First-principles data

Calculations on orthorhombic ReFe₂Si₃ (Cmmm) (on the lattice of MnFe2Si3) with MS-B86bl yield a density of states N(E) averaged over approximately E_F ± 0.2 eV of 0.491 states/eV per atom, a spin polarisation near the Fermi level of -21.68 % and a largest atomic spin magnetic moment of 1.702 μ_B.